Task: estimate the r2SCAN result for cubic Th6Cd23 (Fm-3m, no. 225).
Answer: log moment slope with log volume -0.24 and hydrostatic bulk modulus 71.8 GPa

Task: estimate the r2SCAN result for tetragonal Ti2VAl (P4/mmm, no. 123).
Answer: log moment slope with log volume 1.76 and hydrostatic bulk modulus 125 GPa